Calculated properties

crystal  symmetry  system  functional  remark  result
beta-Ga2O3  -  magnesium–fluorine complex (Mg_Ga–F_O), energetically preferred configuration in each charge state  HSEsol  the supercell may bias an open shell's anisotropy; not checked against measurements  minimum principal component of the elastic dipole tensor, charge state +1, Fermi level at the valence band maximum (positive for expansion) 3.1 eV; second-largest principal value of the elastic dipole tensor Pij at q = +1 with the Fermi level at the valence band edge (positive sign for expansion) 6.2 eV; P_max(q = +1, EF = E_VBM), largest eigenvalue of the elastic dipole tensor (positive = expansion) 7.4 eV
monoclinic ZrHfO4  Pc  zinc at an interstitial site, ordered alloy, at the energy minimum of the migration path  HSE06 hybrid DFT  a rival form or path lies close; not checked against measurements  algebraically smallest eigenvalue of Pij, the elastic dipole tensor, in the 0 charge state (positive if the crystal expands) 11.6 eV; intermediate principal elastic dipole component, charge 0 (sign convention: positive = expansive) 17.7 eV; P1 in the 0 charge state (elastic dipole principal values ordered P1 ≥ P2 ≥ P3, positive for dilatation of the crystal) 19.3 eV
alpha-Al2O3  R-3c  calcium on the aluminum site, energetically preferred configuration in each charge state  r2SCAN meta-GGA  the supercell may bias an open shell's anisotropy; not checked against measurements  minimum principal component of the elastic dipole tensor, charge state +1, Fermi level at the valence band maximum (positive for expansion) 16.9 eV; second-largest principal value of the elastic dipole tensor Pij at q = +1 with the Fermi level at the valence band edge (positive sign for expansion) 20.6 eV; P_max(q = +1, EF = E_VBM), largest eigenvalue of the elastic dipole tensor (positive = expansion) 24.6 eV
monoclinic ZnGaInO4  P2/m  vacancy–tungsten complex (Va_In–W_In), cation-ordered supercell, global-minimum configuration found per charge state  r2SCAN meta-GGA  the supercell may bias an open shell's anisotropy; not checked against measurements  minimum principal component of the elastic dipole tensor, charge state +1, Fermi level at the valence band maximum (positive for expansion) -8.9 eV; second-largest principal value of the elastic dipole tensor Pij at q = +1 with the Fermi level at the valence band edge (positive sign for expansion) -5.0 eV; P_max(q = +1, EF = E_VBM), largest eigenvalue of the elastic dipole tensor (positive = expansion) 6.9 eV
α-quartz SiO2  P3221  iron at an interstitial site, most stable configuration on the diffusion path  r2SCAN meta-GGA  the supercell may bias an open shell's anisotropy; not checked against measurements  minimum principal component of the elastic dipole tensor, charge state +2, Fermi level at the valence band maximum (positive for expansion) -1.2 eV; second-largest principal value of the elastic dipole tensor Pij at q = +2 with the Fermi level at the valence band edge (positive sign for expansion) -0.5 eV; P_max(q = +2, EF = E_VBM), largest eigenvalue of the elastic dipole tensor (positive = expansion) 4.7 eV
diamond-cubic Ge  Fd-3m  hydrogen at an interstitial site, most stable configuration on the diffusion path  HSE06 hybrid DFT  the same calculation in r2SCAN missed its lab check  minimum principal component of the elastic dipole tensor, charge state -1, Fermi level at the valence band maximum (positive for expansion) 1.9 eV; second-largest principal value of the elastic dipole tensor Pij at q = -1 with the Fermi level at the valence band edge (positive sign for expansion) 1.9 eV; P_max(q = -1, EF = E_VBM), largest eigenvalue of the elastic dipole tensor (positive = expansion) 2.2 eV
alpha-GaN  -  chromium at an interstitial site, most stable configuration on the diffusion path  HSE06 hybrid DFT  the supercell may bias an open shell's anisotropy; not checked against measurements  minimum principal component of the elastic dipole tensor, charge state +3, Fermi level at the valence band maximum (positive for expansion) 5.7 eV; second-largest principal value of the elastic dipole tensor Pij at q = +3 with the Fermi level at the valence band edge (positive sign for expansion) 19.6 eV; P_max(q = +3, EF = E_VBM), largest eigenvalue of the elastic dipole tensor (positive = expansion) 19.6 eV
C54 TiSi2  -  vacancy–platinum complex (Va_Ti–Pt_Ti), most stable configuration on the diffusion path  GGA-PBEsol  a rival form or path lies close; not checked against measurements  lowest principal value of the force dipole tensor (positive when it dilates the crystal) -9.6 eV; P2, elastic dipole tensor eigenvalue with P1 ≤ P2 ≤ P3 (positive for expansion) -5.7 eV; elastic dipole tensor, max. principal value (> 0 for expansion) -1.0 eV
monoclinic ZrO2  P21/c  interstitial Ti, in the lowest form on its migration path  GGA-PBEsol  a rival form or path lies close; not checked against measurements  minimum principal component of the elastic dipole tensor, charge state +4, Fermi level at the valence band maximum (positive for expansion) 1.7 eV; second-largest principal value of the elastic dipole tensor Pij at q = +4 with the Fermi level at the valence band edge (positive sign for expansion) 13.1 eV; P_max(q = +4, EF = E_VBM), largest eigenvalue of the elastic dipole tensor (positive = expansion) 26.3 eV
β-SiC  -  vacant silicon site, energetically preferred configuration in each charge state  r2SCAN meta-GGA  the same atoms are lower as another defect; not checked against measurements  minimum principal component of the elastic dipole tensor, charge state +1, Fermi level at the valence band maximum (positive for expansion) 2.1 eV; second-largest principal value of the elastic dipole tensor Pij at q = +1 with the Fermi level at the valence band edge (positive sign for expansion) 4.1 eV; P_max(q = +1, EF = E_VBM), largest eigenvalue of the elastic dipole tensor (positive = expansion) 7.7 eV
c-In2O3  -  vacant oxygen site, energetically preferred configuration in each charge state  HSE06 hybrid DFT  the supercell may bias an open shell's anisotropy; not checked against measurements  minimum principal component of the elastic dipole tensor, charge state +1, Fermi level at the valence band maximum (positive for expansion) 2.2 eV; second-largest principal value of the elastic dipole tensor Pij at q = +1 with the Fermi level at the valence band edge (positive sign for expansion) 3.8 eV; P_max(q = +1, EF = E_VBM), largest eigenvalue of the elastic dipole tensor (positive = expansion) 5.5 eV
cubic GaAs  -  vacancy–arsenic complex (Va_Ga–As_Ga), energetically preferred configuration in each charge state  HSE06 hybrid DFT  -  minimum principal component of the elastic dipole tensor, charge state -1, Fermi level at the valence band maximum (positive for expansion) -7.6 eV; second-largest principal value of the elastic dipole tensor Pij at q = -1 with the Fermi level at the valence band edge (positive sign for expansion) -6.8 eV; P_max(q = -1, EF = E_VBM), largest eigenvalue of the elastic dipole tensor (positive = expansion) -5.7 eV